Simulation summary

When monoclinic Y6CoNiTe2 in Pm, no. 6 is calculated with r²SCAN, the average bond length from Co to its 2 closest atoms is 2.417 Å and the average bond length from Ni to its 2 closest atoms is 2.417 Å.